{"compound": "an O vacancy with added H near the interface of amorphous Al2O3 on amorphous In3GaZn2O8", "system": "1.3 Å into the amorphous In3GaZn2O8 from interface 1", "method": "r2SCAN", "remark": "one site in one model; one charge is only metastable; the glass itself may hold the carrier; the passivant doesn't stay bonded at the defect; includes a wider rearrangement of the stack; the same calculation in HSE06 missed its lab check", "transition level above valence band of amorphous In3GaZn2O8 (+3/+1) [eV]": 1.79}
{"compound": "tungsten substituting for indium near the interface of amorphous HfO2 on amorphous In3GaZn2O8", "system": "distance from interface 1 into the amorphous In3GaZn2O8: 1.3 Å", "method": "r2SCAN", "remark": "one site in one model; a metastable level in HSE06; the glass itself may hold the carrier; includes a wider rearrangement of the stack; the same calculation in HSE06 missed its lab check", "transition level above valence band of amorphous In3GaZn2O8 (+2/+1) [eV]": 0.88}